Simulation summary

1. K<sub>2</sub>PtBi<sub>2</sub> (Cmcm, no. 63): r²SCAN with spin-orbit coupling E<sub>inv</sub> (r2SCAN, negative for inverted bands) 0.27 eV
2. KCuBr3 (P21/c): r²SCAN+rVV10 volume per atom 27.2 A^3/atom
3. CaAlTeI2 (P3m1), no spin: r²SCAN+rVV10 volume per atom 36.0 A^3/atom
4. SrBi<sub>2</sub>O<sub>6</sub> (P6<sub>3</sub>/mcm, no. 193): an optimally tuned hybrid with spin-orbit coupling theoretical electronic band gap 3.18 eV; vs experiment: SrBi2O6 (PbSb2O6 type, P-31m): band gap 1.93 eV
5. RaPtI<sub>6</sub> (F-43m, no. 216): r²SCAN+rVV10 theoretical density 5.89 g/cm3, signed distance to the hull of all other phases (positive above) 52 meV atom⁻¹, cohesive energy of the solid 2.89 eV atom⁻¹
6. MnNiCuAl (F-43m, no. 216): r2SCAN theoretical density 6.84 g/cm3, signed distance to the hull of all other phases (positive above) 29 meV atom⁻¹, cohesive energy of the solid 4.19 eV atom⁻¹, electronic density of states at the Fermi level N(E<sub>F</sub>) 0.43 per eV per atom
7. Ta<sub>3</sub>O<sub>7</sub>F (Cmm2, no. 35): PBEsol theoretical minimum direct energy gap 3.07 eV
8. Zr<sub>5</sub>GeSb<sub>3</sub> (P6<sub>3</sub>/mcm, no. 193): r2SCAN volume per atom 21.2 A^3/atom